{"formula": "MgCd2ZnO4", "sg": "Pm", "xc": "PBEsol", "hole effective mass (harmonic mean over directions) [mₑ]": 0.358, "isotropic shear modulus μ (Hill approximation) [GPa]": 26.50, "Hill-averaged Young's modulus [GPa]": 73.54}
{"formula": "Cs2CuScCl6", "sg": "P-3m1", "case": "-1% equibiaxial strain in (11-20)", "xc": "PBEsol", "energy difference ΔE with respect to the unstrained lattice [meV/atom]": 1.008, "average of the two in-plane principal stresses (tension taken as positive) [GPa]": -0.435}
{"formula": "Co2Hf3Sn4", "sg": "Cm", "xc": "PBE", "maximum spin magnetic moment on a single atom [Bohr magnetons]": 0.000}
{"formula": "Ti2RuCu", "sg": "P21/m", "xc": "LDA", "crystallographic density Dx [g/cm³]": 7.794, "mean nearest-neighbour (NN) spacing [Å]": 2.467, "unit-cell edge length a [Å]": 6.109, "b-axis lattice constant [Å]": 3.044, "c lattice constant [Å]": 6.677, "β (conventional cell) [degrees]": 116.7}